DFT results

BaTiNiP2 [I-4m2], neutral Ni-on-Ti antisite, 25-atom cell; DFT (LDA) (remark: doubtful); net spin magnetization integrated over the cell: 0.326 μB; largest atomic spin magnetic moment: 0.061 μB
orthorhombic RuAgCuO4 [Imma, orthorhombic], neutral Ag antisite on the Ru site (Ag_Ru), 28-atom cell; hybrid DFT (HSE06) (remark: doubtful); net spin magnetization integrated over the cell: 3 μB; largest atomic spin magnetic moment: 2.029 μB
CdI2-type HfTe2, Fe atom occupying a Hf lattice site (Fe_Hf), 1 in 9; HSE03; net spin magnetization integrated over the cell: 5.103 μB; largest atomic spin magnetic moment: 3.825 μB
wurtzite GaAs, W atom occupying a Ga lattice site (W_Ga), 1 in 24; DFT (r2SCAN); net spin magnetization integrated over the cell: 1 μB; largest atomic spin magnetic moment: 0.665 μB
NaYCoWO6 [P21], neutral Y-on-Na antisite, 40-atom cell; DFT (PBEsol); net spin magnetization integrated over the cell: 10 μB; largest atomic spin magnetic moment: 2.241 μB
cubic Tl2GeF6 [Fm-3m, cubic], O atom occupying a F lattice site (O_F), 1 in 24; r2SCANh; net spin magnetization integrated over the cell: 1 μB; largest atomic spin magnetic moment: 0.648 μB
Ba6SSe5 [C2/m], P substituting for Se (site 2 of 3), 1 in 15; DFT (r2SCAN); net spin magnetization integrated over the cell: 1 μB; largest atomic spin magnetic moment: 0.713 μB
β-Sr2SiO4, Nb atom occupying a Si lattice site (Nb_Si), 1 in 4; DFT (r2SCAN); net spin magnetization integrated over the cell: 1 μB; largest atomic spin magnetic moment: 0.306 μB
trigonal Ta2WVS8 [P3m1, trigonal], neutral Ta vacancy (Vac_Ta) (site 2 of 2), 36-atom cell; rVV10 (remark: doubtful); net spin magnetization integrated over the cell: 2.845 μB
rhombohedral MnV2ZrO6 [R3, rhombohedral], neutral Mn antisite on the Zr site (Mn_Zr), 40-atom cell; DFT (PBEsol); net spin magnetization integrated over the cell: 1 μB; largest atomic spin magnetic moment: 4.063 μB
pyrochlore-type La2Zr2O7, C atom occupying an O lattice site (C_O) (next to 4 La), 1 in 28; DFT (PBEsol); net spin magnetization integrated over the cell: 2 μB; largest atomic spin magnetic moment: 1.167 μB
Mn2O3 [Ia-3], neutral H interstitial, 40-atom cell; r2SCAN+rVV10; net spin magnetization integrated over the cell: 63 μB; largest atomic spin magnetic moment: 3.558 μB